DFT results

With HSE06, we obtain for H interstitial near the interface of noncrystalline SiO₂ on noncrystalline InGaZnO₄ (model 2) (0.9 Å deep in the amorphous SiO₂ measured from interface #2, number of bonds: 1 to O for charge +1 e, 1 to Zn for charge -1 e) (remark: one site in one model; a metastable level; this method missed its lab check) a (0/-1) charge transition level above the VBM of amorphous InGaZnO₄ of 1.61 eV, a separation between the amorphous InGaZnO₄ conduction-band edge and the 0/-1 trap level, EC − Et of 1.02 eV, a (0/-1) charge transition level above the VBM of amorphous SiO₂ of 2.38 eV and a separation between the amorphous SiO₂ conduction-band edge and the 0/-1 trap level, EC − Et of 5.09 eV.